Q: What does LDA give for NaCdAs (F4̄3m)?
A: The polycrystalline longitudinal sound velocity is 4.171 km s⁻¹, the transverse wave speed cT in a polycrystalline solid is 2.377 km s⁻¹ and the θD^el is 279.9 K.

Task: estimate the r2SCAN result for PtNi₃ (R3̄m).
Answer: polycrystalline longitudinal sound velocity 5.160 km s⁻¹, transverse wave speed cT in a polycrystalline solid 2.664 km s⁻¹ and θD^el 388.9 K

Task: estimate the HSE06 result for La4Ru4SnGeSi2 (I4mm).
Answer: polycrystalline longitudinal sound velocity 4.119 km s⁻¹, transverse wave speed cT in a polycrystalline solid 2.352 km s⁻¹ and θD^el 275.5 K

Q: What does PBEsol give for MnTi2S4 (C2/m)?
A: The polycrystalline longitudinal sound velocity is 5.620 km s⁻¹, the transverse wave speed cT in a polycrystalline solid is 3.744 km s⁻¹ and the θD^el is 484.8 K.